Calculated properties

According to r²SCAN, Y3Ni4Cu2 (C2/m) has an Im ε$_{inter}$ at ħω = 0.5 eV of 82, an Im ε$_{inter}$ at ħω = 0.75 eV of 50, an Im ε$_{inter}$ at ħω = 1 eV of 34, an Im ε$_{inter}$ at ħω = 1.25 eV of 30, an Im ε$_{inter}$ at ħω = 1.5 eV of 26 and an Im ε$_{inter}$ at ħω = 2 eV of 19. According to r²SCAN, Sr$_{2}$Rh$_{4}$Sn$_{3}$Bi (#115) has an Im ε$_{inter}$ at ħω = 0.5 eV of 67, an Im ε$_{inter}$ at ħω = 0.75 eV of 52, an Im ε$_{inter}$ at ħω = 1 eV of 38, an Im ε$_{inter}$ at ħω = 1.25 eV of 33, an Im ε$_{inter}$ at ħω = 1.5 eV of 19 and an Im ε$_{inter}$ at ħω = 2 eV of 11. At the r²SCAN level, Sr$_{3}$Tl$_{5}$ (#63) shows an Im ε$_{inter}$ at ħω = 0.5 eV of 92, an Im ε$_{inter}$ at ħω = 0.75 eV of 71, an Im ε$_{inter}$ at ħω = 1 eV of 52, an Im ε$_{inter}$ at ħω = 1.25 eV of 36, an Im ε$_{inter}$ at ħω = 1.5 eV of 25 and an Im ε$_{inter}$ at ħω = 2 eV of 13. According to r²SCAN, Rh4AgIn5 (P4/mmm) has an Im ε$_{inter}$ at ħω = 0.5 eV of 54, an Im ε$_{inter}$ at ħω = 0.75 eV of 38, an Im ε$_{inter}$ at ħω = 1 eV of 25, an Im ε$_{inter}$ at ħω = 1.25 eV of 21, an Im ε$_{inter}$ at ħω = 1.5 eV of 18 and an Im ε$_{inter}$ at ħω = 2 eV of 14. At the r²SCAN level, Mg3Pd3Ga (R-3m) shows an Im ε$_{inter}$ at ħω = 3 eV of 7.1 and an Im ε$_{inter}$ at ħω = 5 eV of 4.4. According to r²SCAN, Y$_{4}$MgRu$_{3}$ (#123) has an Im ε$_{inter}$ at ħω = 3 eV of 12 and an Im ε$_{inter}$ at ħω = 5 eV of 8.1. At the r²SCAN level, InGa$_{5}$Al (#123) shows an Im ε$_{inter}$ at ħω = 0.5 eV of 102, an Im ε$_{inter}$ at ħω = 0.75 eV of 129, an Im ε$_{inter}$ at ħω = 1 eV of 116, an Im ε$_{inter}$ at ħω = 1.25 eV of 84, an Im ε$_{inter}$ at ħω = 1.5 eV of 52 and an Im ε$_{inter}$ at ħω = 2 eV of 24. At the r²SCAN level, Ti$_{3}$CrRh$_{2}$ (#123) shows an Im ε$_{inter}$ at ħω = 3 eV of 23 and an Im ε$_{inter}$ at ħω = 5 eV of 11. According to r²SCAN, Pd$_{3}$Au$_{2}$Sn (#65) has an Im ε$_{inter}$ at ħω = 0.5 eV of 69, an Im ε$_{inter}$ at ħω = 0.75 eV of 41, an Im ε$_{inter}$ at ħω = 1 eV of 26, an Im ε$_{inter}$ at ħω = 1.25 eV of 22, an Im ε$_{inter}$ at ħω = 1.5 eV of 19 and an Im ε$_{inter}$ at ħω = 2 eV of 14. According to r²SCAN, La$_{2}$ScAu$_{3}$Ge$_{4}$ (#115) has an Im ε$_{inter}$ at ħω = 3 eV of 17 and an Im ε$_{inter}$ at ħω = 5 eV of 6.8. At the r²SCAN level, Pu2H3Cl (P-3m1) shows an Im ε$_{inter}$ at ħω = 3 eV of 3.3 and an Im ε$_{inter}$ at ħω = 5 eV of 3.2. According to r²SCAN, Y2Ni4Sn3 (Cmce) has an Im ε$_{inter}$ at ħω = 0.5 eV of 74, an Im ε$_{inter}$ at ħω = 0.75 eV of 50, an Im ε$_{inter}$ at ħω = 1 eV of 35, an Im ε$_{inter}$ at ħω = 1.25 eV of 29, an Im ε$_{inter}$ at ħω = 1.5 eV of 20 and an Im ε$_{inter}$ at ħω = 2 eV of 14.